DFT results

Within HSE06 hybrid DFT, ZrPS [P4/nmm] is found to have a calculated band gap of 0.00 eV.